{"formula": "As-vacancy defect close to the Al2O3-on-GaAs(001) interface (GaAs termination: Ga)", "case": "distance into GaAs from interface 1 of 4.7 Å, interface 1 being the upper (001) face of GaAs with cation termination, against Al2O3, neighbours 4 Ga", "xc": "r²SCAN", "remark": "one site in one model; a metastable level in HSE06; the same calculation in HSE06 missed its lab check", "trap energy E_T − E_V for the +1/0 transition, with respect to the GaAs valence band [eV]": 0.45, "trap energy E_T − E_V for the 0/-1 transition, with respect to the GaAs valence band [eV]": 0.45}
{"formula": "arsenic vacancy near the HfO2/GaAs(110) interface", "case": "7.1 Å deep in GaAs, measured from interface 1 (upper (110) face of GaAs against HfO2), 4 Ga neighbours", "xc": "r²SCAN", "remark": "one site in one model; the defect moves or rebonds away from this site; the same calculation in HSE06 missed its lab check", "trap energy E_T − E_V for the -1/-3 transition, with respect to the GaAs valence band [eV]": 0.70}